{"formula": "surface reaction CHCHCHCC(a) → CHCHCH(a) + C2(a) over Ni-terminated Ni2Si(100) (δ phase, axes b < a < c)", "xc": "harmonic transition-state theory on r²SCAN+rVV10//rev-vdW-DF2", "remark": "the same calculation in rev-vdW-DF2 missed its lab check on barriers", "log₁₀ of the forward rate constant kf (s⁻¹) at 200 °C": -1.8, "log₁₀ of the forward rate constant kf (s⁻¹) at 300 °C": 0.8, "log₁₀ of the forward rate constant kf (s⁻¹) at 400 °C": 2.7, "lg(k_rev/s⁻¹) at 300 °C, site-normalised, unit coverages": 2.8}
{"formula": "clean TiN(100) surface", "case": "HfCl4 adsorbed on a full inhibitor layer of butanal (bound by butanal → C4H7O* + ½ H2; 5.6 per nm²), less one molecule per cell,, 1.78 nm² surface unit cell", "xc": "r²SCAN+rVV10", "remark": "it binds more strongly between the inhibitors", "closest approach of the molecule's Hf to any inhibitor C atom [angstrom]": 3.57, "height of the precursor Hf atom above the topmost heavy atom of the undisturbed layer [angstrom]": 1.3, "Q_Bader(adsorbate) [e]": 0.01}
{"formula": "gas-phase electron-impact dissociative ionization e + SnHCl → SnCl⁺ + H + 2e", "xc": "ωB97M-V//ωB97X-D3(BJ)", "remark": "not checked against measurements", "thermochemical threshold at 0 K [eV]": 9.66}
{"formula": "Pt3LiB", "sg": "P-62m", "case": "r2SCAN-relaxed structure", "xc": "HSE", "average Fermi velocity [×10⁵ m/s]": 8.63}
{"formula": "non-crystalline In-Ga oxide of metal composition In:Ga = 2:1", "case": "O atom (bonded to 3 In and 1 Ga; 2.89 Å from the defect) at an O vacancy holding one H (charge +1; as H on metal; the missing O was bonded to 1 In and 2 Ga; nearest metals Ga at 2.1 Å, Ga at 2.5 Å, In at 3.1 Å, Ga at 3.2 Å and Ga at 3.6 Å)", "xc": "HSE06 on r²SCAN geometries", "remark": "such values missed their lab check; a learned potential made the glass", "¹⁷O QCC (C_Q) [MHz]": 3.49}
{"formula": "InGaZnO4", "sg": "P2/m", "case": "N on O's site next to a vacancy of O, Ga and Zn ordered in rows, charge 0, spin 1/2, on the O site with 2 Ga and 2 Zn at a mean 1.99 Å and the O site with 2 Ga and 2 Zn at a mean 2.03 Å, about C1 symmetry, nucleus: In with 6 O at 2.15 to 2.23 Å, 3.64 Å from the atom with the most spin", "xc": "HSE", "remark": "this charge is never the stable one", "¹¹⁵In nuclear quadrupole coupling constant [MHz]": 156, "η": 0.76, "integrated spin magnetization in the atom's Voronoi volume [electrons]": 0.004, "s-orbital spin population in the atom's PAW sphere [electrons]": 0.003, "spin-up minus spin-down p occupation in the atom's PAW sphere [electrons]": 0.001, "d-projected spin magnetization within the atom's PAW sphere [electrons]": 0.001}
{"formula": "gas-phase reaction InH2Me → InH2 + Me", "xc": "ωB97M(2)//PBE0-D3(BJ)", "remark": "not checked against measurements", "reaction enthalpy for bond cleavage at 298 K [kJ/mol]": 273.7}
{"formula": "the gas-phase dissociation NiPr⁻ → CH3CHN + CH3⁻", "case": "parent molecule: isopropylnitrene", "xc": "ωB97M-V//ωB97X-D3(BJ)", "remark": "not checked against measurements", "energy of dissociation at 0 K [eV]": 1.07}
{"formula": "model SiOCH: methylated a-SiO2, 2.8 Si-CH3 nm⁻², 1.4 OH nm⁻²", "case": "reaction O-H* + RuCpEt(CO)2 → O-RuEt(CO)2* + CpH (RuCpEt(CO)2 = dicarbonyl(cyclopentadienyl)(ethyl)ruthenium) at a full inhibitor layer of acetic acid (bound by AcOH + OH* → C2H3O2* + H2O; 0.7 per nm²), 1.45 nm² supercell, gas pressure 10 Pa", "xc": "transition-state theory on r²SCAN+rVV10", "remark": "not checked against measurements; one patch of a glass that a learned potential made; the slab may have a lower form; with estimated vibrations", "log10(k_des/s⁻¹) of the gaseous product at 250 °C": 8.7, "log10 of the reaction probability at 250 °C": -19.2}
{"formula": "metal-ferroelectric-metal stack of (111)-oriented Pca2_1 Hf0.5Zr0.5O2 and Ir(111) electrodes at zero bias", "case": "film thickness 8 cation planes, chemically ordered alloy, face-centered cubic iridium strained in-plane to match the film, atomically sharp interfaces, single-domain state, P measured from cubic fluorite", "xc": "PBEsol with a finer k-mesh on r²SCAN+rVV10 geometries", "remark": "the same calculation in HSE06 missed its lab check", "Schottky barrier for electrons ΦBn (P away from the contact) [eV]": 1.86, "electron Schottky barrier height with polarization pointing toward the interface [eV]": 1.98, "hole injection barrier at the electrode from which the polarization points away [eV]": 2.15, "p-type Schottky barrier with polarisation pointing towards the interface [eV]": 2.03}
{"formula": "Si(100)-(2×1), with one Cl on each dimer atom", "case": "etch step (*Si)SiCl3 + *Si-Cl → *Si-*Si + SiCl4(g), where the two that stay were already bonded before the step (SiCl4 leaving, with a neighbour's Cl; once the site has reacted with 2 HCl), 1.18 nm² cell", "xc": "transition-state theory on RPBE//r²SCAN+rVV10", "remark": "r2SCAN+rVV10 missed its lab check on barriers; includes the strain of a crowded layer", "log10(k/s⁻¹) for barrier crossing at 25 °C": 1.3, "log10(k/s⁻¹) for barrier crossing at 250 °C": 6.6, "log10(k/s⁻¹) for barrier crossing at 600 °C": 9.4}
{"formula": "gaseous AlMe(SMe)", "case": "name: (methanethiolato)(methyl)aluminium", "xc": "binary-encounter-Bethe (BEB) theory on Hartree-Fock orbitals with an ωB97M-V threshold", "remark": "not checked against measurements", "electron-impact total ionization cross section (TICS) at 50 eV [Å²]": 13.1, "electron-impact total ionization cross section (TICS) at 70 eV [Å²]": 13.2, "electron-impact total ionization cross section (TICS) at 100 eV [Å²]": 12.4, "electron-impact total ionization cross section (TICS) at 200 eV [Å²]": 9.27, "electron-impact total ionization cross section (TICS) at 500 eV [Å²]": 5.21, "electron-impact total ionization cross section (TICS) at 1000 eV [Å²]": 3.10}
{"formula": "gas-phase dissociation MoCp(CO)2(NO) → Mo(CO)2(NO) + Cp", "xc": "ωB97M-V//ωB97X-D3(BJ)", "remark": "not checked against measurements; the double hybrid and the other functionals disagree", "BDE at 0 K [eV]": 5.12}
{"formula": "wurtzite ZnO", "sg": "P63mc", "case": "Li on Zn's site next to a vacancy of O, charge +1", "xc": "r²SCAN", "remark": "such values missed their lab check", "initial-state shift in O 1s core-electron binding energy (ΔCEBE) from its perfect-crystal value, for a single atom 2.3 Å from the defect center [eV]": -0.25, "ΔEB(O 1s) relative to the perfect crystal (initial state, mean of 2 atoms 2.4 Å from the defect centre) [eV]": -0.30, "initial-state shift in O 1s core-electron binding energy (ΔCEBE) from its perfect-crystal value, for a single atom 3.4 Å from the defect center [eV]": 0.67, "ΔEB(O 1s) relative to the perfect crystal (initial state, mean of 2 atoms 3.5 Å from the defect centre) [eV]": 0.66, "ΔEB(O 1s) relative to the perfect crystal (initial state, mean of 2 atoms 4.3 Å from the defect centre) [eV]": 0.70}
{"formula": "dissociative electron capture by gaseous WClBr3 to give WBr3⁻ and atomic chlorine", "xc": "CCSD(T)//ωB97X-D3(BJ)", "remark": "not checked against measurements", "thermochemical threshold at 0 K [eV]": 1.70}
{"formula": "coherent, periodic (111) multilayer of perovskite-phase SrTiO3 and BaTiO3", "case": "1/3 cation-layer stacking, stress-free", "xc": "r²SCAN+rVV10", "remark": "not checked against measurements", "energy with respect to 0.25 SrTiO3 + 0.75 BaTiO3 in their perovskite phases [meV per formula unit]": 25.9}